Computed values

[PET-OMat-S (machine-learned potential)] TaNb₂HfN₄ (space group P3m1): isotropic shear modulus μ (Hill approximation) = 162.5 GPa, VRH-averaged elastic modulus E = 415.9 GPa, elastic stiffness constant C11 = 539.7 GPa, elastic stiffness constant C12 = 207.6 GPa, elastic stiffness constant C13 = 193.9 GPa, elastic stiffness constant C33 = 566.3 GPa
[PET-OMAD-S (machine-learned potential)] GaZn₂PN₄ (space group I4̄): isotropic shear modulus μ (Hill approximation) = 93.36 GPa, VRH-averaged elastic modulus E = 240.3 GPa, elastic stiffness constant C11 = 274.3 GPa, elastic stiffness constant C12 = 137.1 GPa, elastic stiffness constant C13 = 155.0 GPa, elastic stiffness constant C33 = 250.3 GPa
[PET-MAD-S 1.6+D3(BJ) (machine-learned potential)] MgCdZn2S4 (space group I-42m): isotropic shear modulus μ (Hill approximation) = 24.39 GPa, VRH-averaged elastic modulus E = 65.46 GPa, elastic stiffness constant C11 = 86.41 GPa, elastic stiffness constant C12 = 59.23 GPa, elastic stiffness constant C13 = 59.89 GPa, elastic stiffness constant C33 = 91.49 GPa
[PET-OMat-S (machine-learned potential)] Al₃PtNb₂ (space group P6₃/mmc): isotropic shear modulus μ (Hill approximation) = 98.14 GPa, VRH-averaged elastic modulus E = 243.8 GPa, elastic stiffness constant C11 = 285.2 GPa, elastic stiffness constant C12 = 81.89 GPa, elastic stiffness constant C13 = 94.84 GPa, elastic stiffness constant C33 = 306.2 GPa
[PET-OMAD-S (machine-learned potential)] PbBaSr₂Te₄ (space group P2/m): isotropic shear modulus μ (Hill approximation) = 18.68 GPa, VRH-averaged elastic modulus E = 47.70 GPa, Poisson's ratio (Voigt–Reuss–Hill average) = 0.277, v_L (polycrystal) = 3.240 km s⁻¹, polycrystalline shear wave velocity = 1.800 km s⁻¹, Debye temperature from elastic wave velocities = 179.0 K
[PET-OMat-S+D3(BJ) (machine-learned potential)] Rb2CdCl2Br2 (space group I4/mmm): isotropic shear modulus μ (Hill approximation) = 7.07 GPa, VRH-averaged elastic modulus E = 18.98 GPa, elastic stiffness constant C11 = 39.35 GPa, elastic stiffness constant C12 = 9.79 GPa, elastic stiffness constant C13 = 11.66 GPa, elastic stiffness constant C33 = 35.58 GPa
[MACE-MPA-0 (machine-learned potential)] Pb₄SrSe₅ (space group Immm): isotropic shear modulus μ (Hill approximation) = 22.93 GPa, VRH-averaged elastic modulus E = 58.55 GPa, Poisson's ratio (Voigt–Reuss–Hill average) = 0.277, v_L (polycrystal) = 3.224 km s⁻¹, polycrystalline shear wave velocity = 1.791 km s⁻¹, Debye temperature from elastic wave velocities = 190.2 K
[SOGGA] K₅PS (space group P4/mmm): isotropic shear modulus μ (Hill approximation) = 11.54 GPa, VRH-averaged elastic modulus E = 28.66 GPa, elastic stiffness constant C11 = 37.58 GPa, elastic stiffness constant C12 = 6.11 GPa, elastic stiffness constant C13 = 13.01 GPa
[DFT (PBEsol)] Ga₂Y₄O (space group I4/mmm): isotropic shear modulus μ (Hill approximation) = 45.94 GPa, VRH-averaged elastic modulus E = 115.3 GPa, elastic stiffness constant C11 = 171.8 GPa, elastic stiffness constant C12 = 41.84 GPa, elastic stiffness constant C13 = 40.14 GPa, elastic stiffness constant C33 = 125.5 GPa
[PET-OMAD-S (machine-learned potential)] GaLuRb₂BrCl₅ (space group P1) (remark: doubtful): isotropic shear modulus μ (Hill approximation) = 9.38 GPa, VRH-averaged elastic modulus E = 24.59 GPa, largest normal-mode wavenumber at the simulation cell's Brillouin-zone center = 243.3 1/cm, Poisson's ratio (Voigt–Reuss–Hill average) = 0.311, v_L (polycrystal) = 3.055 km s⁻¹, polycrystalline shear wave velocity = 1.600 km s⁻¹
[optB88-vdW] AgIn2AsSe2 (space group I-4m2): isotropic shear modulus μ (Hill approximation) = 13.38 GPa, VRH-averaged elastic modulus E = 36.56 GPa, elastic stiffness constant C11 = 71.38 GPa, elastic stiffness constant C12 = 26.26 GPa, elastic stiffness constant C13 = 39.14 GPa, elastic stiffness constant C33 = 58.05 GPa
[PET-OMAD-S (machine-learned potential)] PdHfSi (space group P6̄2m): isotropic shear modulus μ (Hill approximation) = 76.25 GPa, VRH-averaged elastic modulus E = 197.9 GPa, relative energy E_rel (reference: Pnma structure) = 47.55 meV atom⁻¹, Poisson's ratio (Voigt–Reuss–Hill average) = 0.298, v_L (polycrystal) = 4.925 km s⁻¹, polycrystalline shear wave velocity = 2.642 km s⁻¹